Computed values

reaction Mo(N(CH3)2)4* → Mo(N(CH3)2)3* + N(CH3)2* on Mo(110) precovered with 1.7 N(CH3)2 per nm², 1.75 nm² cell; RPBE//rev-vdW-DF2 (remark: the top lies below the separated reactants or products); transition-state energy referenced to the vapour-phase reactant: 0.22 eV; change in apparent activation energy relative to the clean surface, both measured from the gas phase: 0.74 eV
CO2* → CO* + O* on Ru(0001) at a CO precoverage of 5.9 nm⁻², 1.02 nm² cell; rev-vdW-DF2 (remark: this method missed its lab check on clean surfaces' barriers; any barrier to entering the layer is left out); transition-state energy referenced to the vapour-phase reactant: -0.09 eV
the reaction CO2* → CO* + O* on Rh(211); RPBE//rev-vdW-DF2; transition-state energy referenced to the vapour-phase reactant: 0.94 eV
reaction Ir(EtCp)(chd)* → Ir(cyclo[C(CHCH3)CHCHCHCH])(chd)* + H* on Ir(111) precovered with 7.4 O per nm², 1.61 nm² cell, chd: 1,3-cyclohexadiene; RPBE//rev-vdW-DF2 (remark: the barrier may be too high, as the path starts above the reactants' lowest state; any barrier to entering the layer is left out); transition-state energy referenced to the vapour-phase reactant: 1.86 eV
the reaction SiBr3I* → SiBr2I* + Br* on Si-terminated tetragonal WSi2(112); rev-vdW-DF2 (remark: this method missed its lab check; the barrier may be far too high, as the path may not begin at the reactant's lowest pose; the saddle is mainly another motion than the bond's breaking); transition-state energy referenced to the vapour-phase reactant: -0.42 eV